First-principles data

Crystal & Space group & Theory & Result \\
\hline
TaNb$_{14}$Rh & Cmmm & r2SCAN & mean atomic volume 17.7 Å^3/atom \\
CaIrGe & P2$_1$/c & r2SCAN & unscreened Drude plasma energy 2.55 eV; minimum principal-axis bare plasma energy ħω_p,min 1.88 eV; lowest plasmon energy 14.32 eV; solar absorptivity of the opaque material 49 %; VLT (10 nm film) 33 %; spectral width of the hyperbolic regime 0.00 eV \\
Rb2UBr5F & Cm & r2SCAN+U & mean atomic volume 36.2 Å^3/atom \\
1T-PtSe2 & P-3m1 & r2SCAN+rVV10 & threshold photon energy ħω_ib for interband absorption 0.42 eV; solar absorptivity of the opaque material 48 %; VLT (10 nm film) 23 %; spectral width of the hyperbolic regime 0.00 eV; average interband ε₂ between 800 and 2500 nm 16 \\